amorphous Si3N4 with 4.3 NH2 and 4.3 NH per nm², bis(acetylacetonato)dioxomolybdenum adsorbed on a full inhibitor layer of acetylacetone (enol) (bound by Hacac + NH2* → C5H7O2* + NH3; 3.4 per nm²), less one molecule per cell,, 1.16 nm² cell by transition-state theory on rev-vdW-DF2//r²SCAN+rVV10 (remark: not checked against measurements; crowded by its periodic images; one patch of a glass that a learned potential made; the slab has a lower form; with estimated vibrations) -> Arrhenius desorption activation energy of the intact molecule at 250 °C 0.85 eV, log10[k_des,mol (s⁻¹)] at 150 °C 8.4, log10[k_des,mol (s⁻¹)] at 250 °C 10.4, log10[k_des,mol (s⁻¹)] at 350 °C 11.7
bare W(110), MoF6 adsorbed on a full inhibitor layer of 3-hexyne (bound by hexyne → C6H9* + ½ H2; 3.4 per nm²), less one molecule per cell,, 1.48 nm² cell by transition-state theory on rev-vdW-DF2//r²SCAN+rVV10 (remark: not checked against measurements; with estimated vibrations) -> Arrhenius desorption activation energy of the intact molecule at 400 °C 2.46 eV, log10[k_des,mol (s⁻¹)] at 250 °C -7.2, log10[k_des,mol (s⁻¹)] at 400 °C -1.9, log10[k_des,mol (s⁻¹)] at 550 °C 1.5
clean (10-10) surface of ruthenium, MoO2Cl2 adsorbed, cell footprint 0.92 nm² by transition-state theory on optB88-vdW//r²SCAN+rVV10 (remark: not checked against measurements; its electronic state is in doubt; r2SCAN+rVV10's magnetism here may be an artefact) -> Arrhenius desorption activation energy of the intact molecule at 250 °C 4.25 eV, log10[k_des,mol (s⁻¹)] at 150 °C -32.6, log10[k_des,mol (s⁻¹)] at 250 °C -22.9, log10[k_des,mol (s⁻¹)] at 350 °C -16.4, log10[k_des,mol (s⁻¹)] at 450 °C -11.7
amorphous SiO2 with 4.1 OH per 100 Å² of surface, TiBr4 adsorbed, cell footprint 1.45 nm² by transition-state theory on HSE06-D3(BJ)//r²SCAN+rVV10 (remark: not checked against measurements; one patch of a glass that a learned potential made; the reference surface relaxed to a lower form; the slab has a lower form) -> Arrhenius desorption activation energy of the intact molecule at 250 °C 0.77 eV, log10[k_des,mol (s⁻¹)] at 150 °C 8.2, log10[k_des,mol (s⁻¹)] at 250 °C 10.0, log10[k_des,mol (s⁻¹)] at 350 °C 11.1, log10[k_des,mol (s⁻¹)] at 450 °C 12.0
amorphous HfO2 with 6.7 OH per 100 Å² of surface, (cyclopentadienyl)tris(dimethylamido)hafnium adsorbed on a full inhibitor layer of iodoethane (bound by EtI → C2H5* + I*; 1.7 per nm²), less one molecule per cell,, cell footprint 1.19 nm² by transition-state theory on optB88-vdW//r²SCAN+rVV10 (remark: not checked against measurements; one patch of a glass that a learned potential made; with estimated vibrations) -> Arrhenius desorption activation energy of the intact molecule at 250 °C 1.44 eV, log10[k_des,mol (s⁻¹)] at 150 °C 1.9, log10[k_des,mol (s⁻¹)] at 250 °C 5.2, log10[k_des,mol (s⁻¹)] at 350 °C 7.5
amorphous Al2O3 with 7.2 OH per 100 Å² of surface, MoCl5 adsorbed on a full inhibitor layer of benzotriazole (bound by benzotriazole + OH* → C6H4N3* + H2O; 3.6 per nm²), cell footprint 1.11 nm² by transition-state theory on r²SCAN+rVV10 (remark: not checked against measurements; one patch of a glass that a learned potential made; the slab has a lower form; with estimated vibrations) -> Arrhenius desorption activation energy of the intact molecule at 400 °C 0.57 eV, log10 of the pre-exponential factor for molecular desorption in s⁻¹ at 400 °C 16.5, log10[k_des,mol (s⁻¹)] at 250 °C 11.0, log10[k_des,mol (s⁻¹)] at 400 °C 12.3, log10[k_des,mol (s⁻¹)] at 550 °C 13.0
clean TiN(100), MoCl5 adsorbed on a full inhibitor layer of acetylacetone (enol) (bound by Hacac → C5H7O2* + ½ H2; 3.4 per nm²), cell footprint 1.78 nm² by transition-state theory on r²SCAN+rVV10 (remark: not checked against measurements; each molecule is taken to wait as the bound ion; the adsorbed precursor is ionized, so this holds only at about one per cell; with estimated vibrations) -> Arrhenius desorption activation energy of the intact molecule at 400 °C 2.30 eV, log10 of the pre-exponential factor for molecular desorption in s⁻¹ at 400 °C 16.8, log10[k_des,mol (s⁻¹)] at 250 °C -5.3, log10[k_des,mol (s⁻¹)] at 400 °C -0.4, log10[k_des,mol (s⁻¹)] at 550 °C 2.7